{"formula": "HfSbSiSe6", "sg": "C2/m", "xc": "r2SCAN+rVV10", "volume [Å³/atom]": 27.1}
{"formula": "ScPmSiO5", "sg": "C2/c", "xc": "r2SCAN meta-GGA", "volume [Å³/atom]": 12.3}
{"formula": "HfGdLiO4", "sg": "P4/nmm", "xc": "r2SCAN meta-GGA", "volume [Å³/atom]": 13.4}
{"formula": "Pd4CoNb", "sg": "Amm2", "xc": "DFT (PBEsol)", "volume [Å³/atom]": 14.2}